{"formula": "IrSi", "sg": "Pnma", "case": "0.2 at.% excess Si", "xc": "PBEsol + dilute-defect thermodynamics", "remark": "the same calculation in r2SCAN missed its lab check on diffusion in compounds; the perfect crystal would probably distort at 0 K; a lower path may exist; the crystal distorts easily, so it may depend on the cell; may not be converged with the cell's size", "total effective barrier to diffusion via V_Ir in the a direction at 300 °C, formation and migration included [eV]": 3.06, "total effective barrier to diffusion via V_Si in the a direction at 300 °C, formation and migration included [eV]": 5.20, "apparent a-axis diffusion activation energy at 300 °C, Ir antisite–vacancy complex mechanism, formation plus migration [eV]": 9.80, "apparent a-axis diffusion activation energy at 300 °C, Si antisite–vacancy complex mechanism, formation plus migration [eV]": 3.31, "effective diffusion activation energy parallel to a at 300 °C, divacancy mechanism, including formation and migration terms [eV]": 5.17, "apparent activation energy of a-axis diffusion by the Ir interstitial mechanism at 300 °C, including defect formation and migration [eV]": 5.59}